DFT results

Formula  Case  Theory  Remark  Result
single gas-phase pair of neutral Li and Kr atoms  μ < 0 if Kr is δ−, lowest-energy electronic solution found  scalar-relativistic r²SCAN  -  dipole moment at a separation of 0.8 Å 2.35 D; dipole moment at a separation of 0.9 Å 2.48 D; dipole moment at a separation of 1 Å 2.70 D; dipole moment at a separation of 1.1 Å 2.99 D; dipole moment at a separation of 1.2 Å 3.24 D; dipole moment at a separation of 1.3 Å 3.45 D
an isolated pair of neutral He and Mo atoms  lowest electronic state found, positive if the Mo end is positive  scalar-relativistic r²SCAN  -  dipole moment at a separation of 0.7 Å 1.08 D; dipole moment at a separation of 0.8 Å 1.14 D; dipole moment at a separation of 0.9 Å 1.13 D; dipole moment at a separation of 1 Å 1.02 D; dipole moment at a separation of 1.1 Å 0.88 D; dipole moment at a separation of 1.2 Å 0.74 D
gaseous InH2(nPr)  -  PBE0-D3(BJ)  -  dipole moment 1.00 D; orbital energy of the HOMO -7.07 eV; calculated HOMO-LUMO energy gap 5.55 eV; E_ZPE 273.5 kJ/mol; molar entropy under standard conditions of pressure, 298 K 357 J/(mol K); harmonic wavenumber of the strongest infrared band 1772 cm^-1
gaseous Mo(SiH3O)(OH)Cl2  -  ωB97X-D3(BJ)  -  dipole moment 1.89 D
an isolated pair of neutral Ca and Ta atoms  lowest electronic state found, positive if the Ta end is positive  scalar-relativistic r²SCAN  -  dipole moment at a separation of 0.3 Å 0.07 D; dipole moment at a separation of 0.35 Å -1.85 D; dipole moment at a separation of 0.4 Å -0.95 D; dipole moment at a separation of 0.45 Å -1.14 D; dipole moment at a separation of 0.5 Å -1.33 D; dipole moment at a separation of 0.6 Å -1.23 D
gaseous GeF4  name: germanium tetrafluoride  ωB97M-V without VV10//ωB97X-D3(BJ)  -  dipole moment 0.00 D
gaseous W(OMe)  name: methoxotungsten  ωB97M-V without VV10//ωB97X-D3(BJ)  a ground state's spin is unsure  dipole moment 1.38 D
single gas-phase pair of neutral Mn and Cs atoms  μ < 0 if Cs is δ−, lowest-energy electronic solution found  scalar-relativistic r²SCAN  -  dipole moment at a separation of 2.2 Å 6.07 D; dipole moment at a separation of 2.4 Å 6.38 D; dipole moment at a separation of 2.6 Å 6.53 D; dipole moment at a separation of 2.8 Å 6.72 D; dipole moment at a separation of 3 Å 7.00 D; dipole moment at a separation of 3.25 Å 7.44 D